DFT results

PBEsol + dilute-defect thermodynamics gives ScAl in Pm-3m (0.2 at.% Sc-rich) (remark: the same calculation in r2SCAN missed its lab check on diffusion in compounds; a lower path may exist) an effective activation energy at 300 °C of diffusion by the Sc interstitial, formation plus migration of 4.46 eV.